Simulation summary

formula; symmetry; system; measured; method; remark; result
orthorhombic IrPtSi2; Pmn2_1; -; -; PBEsol; -; density of electronic states g(E) within roughly 0.2 eV on either side of the Fermi level 0.131 states/eV per atom
rhombohedral CuTlF4; R-3m; -; -; vdW-DF-cx; -; "density of electronic states g(E) within roughly 0.2 eV on either side of the Fermi level 0.726 states/eV per atom; spin polarization near the Fermi level -80.21 %; largest single-site spin moment (m_max) 0.368 μ_B"
orthorhombic PtCd4; Ccce; -; -; MS2; -; density of electronic states g(E) within roughly 0.2 eV on either side of the Fermi level 0.394 states/eV per atom
hexagonal FeS; P6_3/mmc; -; -; r2SCAN; -; "density of electronic states g(E) within roughly 0.2 eV on either side of the Fermi level 0.784 states/eV per atom; mean Fermi velocity ⟨v_F⟩ 2.872 10⁵ m/s"
tetragonal CaCoNiP2; I-4m2; uniaxial strain ε = +2.4% along [001]; -; PBEsol; -; "density of electronic states g(E) within roughly 0.2 eV on either side of the Fermi level 0.714 states/eV per atom; spin polarization near the Fermi level -30.96 %; largest single-site spin moment (m_max) 0.574 μ_B; E(ε) − E(0) 3.769 meV/atom; uniaxial tensile stress (negative in compression) 3.608 GPa"
Nb; -; -; -; SCAN; -; "density of electronic states g(E) within roughly 0.2 eV on either side of the Fermi level 1.474 states/eV per atom; mean Fermi velocity ⟨v_F⟩ 5.765 10⁵ m/s"
CuMnP; P-62m; -; -; PBE; -; "density of electronic states g(E) within roughly 0.2 eV on either side of the Fermi level 0.730 states/eV per atom; spin polarization near the Fermi level -22.43 %; largest single-site spin moment (m_max) 1.989 μ_B"
monoclinic IrNi3GeSi3; Pm; biaxially strained by -0.75% in the (001) plane; -; revPBE; -; density of electronic states g(E) within roughly 0.2 eV on either side of the Fermi level 0.276 states/eV per atom
cubic In2O; Pn-3m; -; -; rev-vdW-DF2; -; "density of electronic states g(E) within roughly 0.2 eV on either side of the Fermi level 0.551 states/eV per atom; second-order elastic constant C11 58.34 GPa; second-order elastic constant C12 38.87 GPa; second-order elastic constant C44 -13.49 GPa"
tetragonal Ni2AlSb; P4mm; biaxially strained by +3% in the (100) plane; -; LDA (VWN); -; "density of electronic states g(E) within roughly 0.2 eV on either side of the Fermi level 0.392 states/eV per atom; mean Fermi velocity ⟨v_F⟩ 4.967 10⁵ m/s"
cubic Pb2FeCoO6; Fm-3m; -; -; vdW-DF-cx; -; "density of electronic states g(E) within roughly 0.2 eV on either side of the Fermi level 0.592 states/eV per atom; spin polarization near the Fermi level -9.86 %; largest single-site spin moment (m_max) 2.590 μ_B"
tetragonal Ag2PdH4; I4/mmm; -; -; r2SCAN; -; density of electronic states g(E) within roughly 0.2 eV on either side of the Fermi level 0.046 states/eV per atom
rhombohedral Ti4CrC5; R-3m; -; -; PBE; doubtful; "density of electronic states g(E) within roughly 0.2 eV on either side of the Fermi level 0.291 states/eV per atom; spin polarization near the Fermi level 10.12 %"
orthorhombic Cu3ZnO4; Imm2; -; -; PBE; -; "density of electronic states g(E) within roughly 0.2 eV on either side of the Fermi level 0.542 states/eV per atom; spin polarization near the Fermi level -17.07 %; largest single-site spin moment (m_max) 0.551 μ_B"
monoclinic TaPt2Te6; C2/m; at p = 4.5 GPa; -; r2SCAN+D3(BJ); -; density of electronic states g(E) within roughly 0.2 eV on either side of the Fermi level 0.441 states/eV per atom
MnP-type CrP; Pnma; biaxially strained by -4.5% in the (100) plane; -; PBE; -; "density of electronic states g(E) within roughly 0.2 eV on either side of the Fermi level 0.777 states/eV per atom; E(ε) − E(0) 61.80 meV/atom; avg. in-plane stress (+ = tension) -19.08 GPa"
orthorhombic PtNiGeSi; Pmn2_1; -; -; PBE; -; density of electronic states g(E) within roughly 0.2 eV on either side of the Fermi level 0.285 states/eV per atom
rhombohedral Ni3Fe; R-3m; -; Ni3Fe (Cu3Au type (L1_2), Pm-3m): ordered moment 2.97 μB (for Fe, 298 K, neutron diffraction and magnetization); PBEsol; -; "density of electronic states g(E) within roughly 0.2 eV on either side of the Fermi level 1.213 states/eV per atom; mean Fermi velocity ⟨v_F⟩ 2.683 10⁵ m/s; spin polarization near the Fermi level -64.59 %; largest single-site spin moment (m_max) 2.370 μ_B"
SnHgSeTe; Pmm2; +1.5% uniaxial strain along [010]; -; PBEsol; -; "density of electronic states g(E) within roughly 0.2 eV on either side of the Fermi level 0.228 states/eV per atom; mean Fermi velocity ⟨v_F⟩ 7.206 10⁵ m/s; E(ε) − E(0) 1.379 meV/atom; uniaxial tensile stress (negative in compression) 1.175 GPa"
WMoGeSi3; P4mm; +1% biaxial strain in the (001) plane; -; PBE; -; density of electronic states g(E) within roughly 0.2 eV on either side of the Fermi level 0.111 states/eV per atom
orthorhombic Ag5CuSn2; Pmm2; uniaxial strain ∥ [010]: +1%, transverse dimensions constant; -; PW91; -; density of electronic states g(E) within roughly 0.2 eV on either side of the Fermi level 0.287 states/eV per atom
hexagonal RhTe; P6_3/mmc; -; -; LDA; -; density of electronic states g(E) within roughly 0.2 eV on either side of the Fermi level 0.625 states/eV per atom
tetragonal ordered Ta0.5Nb0.5S4; P422; -; -; r2SCAN; -; density of electronic states g(E) within roughly 0.2 eV on either side of the Fermi level 0.235 states/eV per atom
tetragonal Fe2Co2N; P4/mmm; at p = 5 GPa; -; optB88-vdW; -; "density of electronic states g(E) within roughly 0.2 eV on either side of the Fermi level 1.002 states/eV per atom; spin polarization near the Fermi level -24.12 %; largest single-site spin moment (m_max) 2.216 μ_B"
Zr3Cu4Ge2; P-62m; -; -; WC; -; density of electronic states g(E) within roughly 0.2 eV on either side of the Fermi level 0.362 states/eV per atom
monoclinic Pb2SiC; Cm; -; -; r2SCAN+rVV10; doubtful; density of electronic states g(E) within roughly 0.2 eV on either side of the Fermi level 0.297 states/eV per atom
cubic Fe; Fm-3m; -; "Fe (Im-3m): shear modulus 83 GPa (298 K); Fe (ferrite (bcc), Im-3m): Young's modulus 211 GPa (293 K, dynamic technique)"; PBEsol; doubtful; "density of electronic states g(E) within roughly 0.2 eV on either side of the Fermi level 1.628 states/eV per atom; mean Fermi velocity ⟨v_F⟩ 3.744 10⁵ m/s; modulus of rigidity (Hill average) 191.4 GPa; modulus of elasticity (Hill average) 478.6 GPa; second-order elastic constant C11 472.1 GPa; second-order elastic constant C12 242.9 GPa"
trigonal ordered VS0.5Se1.5; P3m1; biaxially strained by -2% in the (0001) plane; -; PBE+D3(BJ); -; "density of electronic states g(E) within roughly 0.2 eV on either side of the Fermi level 0.459 states/eV per atom; spin polarization near the Fermi level -11.33 %; largest single-site spin moment (m_max) 0.727 μ_B; E(ε) − E(0) 9.192 meV/atom; avg. in-plane stress (+ = tension) -3.866 GPa"
SnPtTe4; P2/m; -; -; rev-vdW-DF2; -; density of electronic states g(E) within roughly 0.2 eV on either side of the Fermi level 0.420 states/eV per atom
PdSb; F-43m; -; -; RPBE; -; "density of electronic states g(E) within roughly 0.2 eV on either side of the Fermi level 0.787 states/eV per atom; energy per atom referenced to the P63/mmc structure 343.2 meV/atom"
MnAs2FeO6; R3m; -; -; PW91; -; "density of electronic states g(E) within roughly 0.2 eV on either side of the Fermi level 0.213 states/eV per atom; spin polarization near the Fermi level -100 %; largest single-site spin moment (m_max) 3.853 μ_B"
tetragonal CuSn3O4; P4mm; biaxially strained by +1.6% in the (001) plane; -; PBEsol+D3(BJ); -; density of electronic states g(E) within roughly 0.2 eV on either side of the Fermi level 0.226 states/eV per atom